beta-quartz SiO$_{2}$ | BKS (force field) | relative energy E$_{rel}$ (reference: P3121 structure): 11.43 meV/atom
Te (Pm-3m, #221) | PBE+D3 (remark: doubtful) | relative energy E$_{rel}$ (reference: P3121 structure): 23.81 meV/atom
Se (C2/m) | r2SCAN+D3(BJ) (remark: doubtful: it includes the strain energy of another functional's geometry) | relative energy E$_{rel}$ (reference: P3121 structure): 173.3 meV/atom
TiO2 (P6222) | GFN1-xTB (tight binding) | relative energy E$_{rel}$ (reference: P3121 structure): 0.00 meV/atom